At the rev-vdW-DF2 on r2SCAN+rVV10 geometries level, one He atom in a-LaAlO₃ (remark: not checked against measurements; a learned potential made the glass; in some cells a lower site may be missing) shows an E(host + gas) − E(host) − E(free gas) at the most stable site (median of 5 cells) of 0.22 eV.

According to ωB97M-V//ωB97X-D3(BJ), the reactant complex of the gas-phase insertion InF3 + SiF2 → In(SiF3)F2 (singlet) (remark: not checked against measurements) has a H(298 K) − ΣH(free reactants, 298 K) of -115.2 kJ/mol.

According to TASK on r2SCAN geometries, AlP (F-43m) with Be replacing 1.56% of the Al atoms (3.8×10²⁰ cm⁻³) (periodic array of neutral dopants, at the undoped r2SCAN lattice, no spin-orbit coupling) (remark: not checked against measurements) has a Fermi level position below the valence band maximum of the undoped host at the same hole concentration with a jellium background of 0.082 eV.

According to rev-vdW-DF2, the reaction Si2H6* → 2 SiH3* on Ni/Si-terminated NiSi(111) precovered with 0.6 iPr-dad per nm² (1.54 nm² cell, iPr-dad: 1,4-diisopropyl-1,4-diazabutadiene) (remark: not checked against measurements; an adsorbed state may be short-lived) has a reaction energy at infinite separation of the adsorbed species of -1.45 eV.

According to r2SCAN, Se on P's site next to a vacancy of In in zinc-blende InP (space group F-43m) (in its lowest form at each charge) has a lowest diagonal component of the elastic dipole tensor in its principal axes, for charge state -1 and a Fermi level at the valence band edge (positive if it swells the crystal) of -8.1 eV, an elastic dipole tensor, middle principal component, q = -1, E_F at VBM, positive if the defect expands the lattice of -3.8 eV and a highest principal component of the elastic dipole tensor, P_max (charge state -1, Fermi level at the valence band maximum, positive for expansion of the host) of -3.5 eV.

According to LAK on r2SCAN geometries, Zn-substituted 3C-SiC (F-43m, 1.56% of the C sublattice, dopant concentration 7.6×10²⁰ cm⁻³) (periodic array of neutral dopants, at the undoped r2SCAN lattice, no spin-orbit coupling) (remark: not checked against measurements) has a doping-induced shift of the lowest level of the split conduction band edge (minority spin) of -0.047 eV, a spectral weight of the lowest level of the split conduction band edge (minority spin) of 32 %, a ΔE_CBM (doped − undoped, 2nd-lowest sublevel, minority spin) of 0.078 eV and a minority-spin spectral weight of the second-lowest CBM sublevel of 65 %.

At the PBEsol ΔSCF on r2SCAN+rVV10 geometries level, an N atom (in C8H20N2Si; bonded to 2 C and Si, and to Mo of the surface) of reacted SiH2(NEt2)2 (split into C8H21N2Si (on Mo) and H (on Mo)) on bare Mo(110) slab (coverage 0.65 per nm²) (remark: not checked against measurements; other products may be lower) shows a core-level N 1s binding-energy shift (relative to N bonded to 2 C and Si in gaseous SiH2(NEt2)2, after adding the adsorbate-free surface's work function) of -0.03 eV.

At the HISS level, an O vacancy near the interface of Al2O3 on In-terminated InP(001) (0.1 Å into the amorphous Al2O3 from interface 1, the upper cation-terminated (001) face of InP against Al2O3, at a site bonded to 1 Al + 2 In, Fermi level at the VBM of InP, against O2 molecules) (remark: one site in one model; includes a wider rearrangement of the stack; a charge may be bound only by the small cell; not checked against measurements) shows an E_form(q = -1) of 6.69 eV.

According to HSE06 (relaxed in HSE06), H_i defect in amorphous In-Sn-Zn oxide, cation ratio In:Sn:Zn = 3:1:2 (mean over sites) (remark: a learned potential made the glass; not checked against measurements; the RPA puts such levels lower in energy; some of its traps are shallow in r2SCAN, and may ionise in a larger cell) has a (1+/1−) defect level below the bottom of the conduction band of -0.88 eV and a position of the +1/-1 charge-state transition below the conduction band bottom, once each charge state has taken any downhill hop of -0.89 eV.

At the r2SCAN level, an O atom (bonded to 4 Zn; 2.92 Å from the defect) at an O vacancy holding one H (charge +1; as H on metal; the missing O was bonded to 1 Ga and 3 Zn; nearest metals Zn at 1.8 Å, Zn at 1.9 Å, Zn at 2.8 Å, Ga at 3.0 Å and Zn at 3.2 Å) in amorphous Ga-Zn oxide (Ga:Zn = 1:2) (remark: such values missed their lab check; a learned potential made the glass; includes a lasting rearrangement of the glass) shows a ¹⁷O NMR quadrupolar coupling parameter C_Q of 1.81 MHz and an asymmetry η_Q of the quadrupole coupling tensor of 0.28.

According to r2SCAN, an In atom (bonded to 6 O at 2.06 to 2.46 Å) in amorphous In-Zn oxide (In:Zn = 5:1) (defect-free, quenched sample 3) (remark: such values missed their lab check, which had only other elements; a learned potential made the glass) has a QCC C_Q for In-115 of 295 MHz and an asymmetry η_Q of the quadrupole coupling tensor of 0.85.

According to r2SCAN, Au diffusion in bulk Cu (remark: this method missed its lab check) has a vacancy-mediated migration barrier of substitutional Au on Cu sites, as an Au–vacancy pair of 0.81 eV.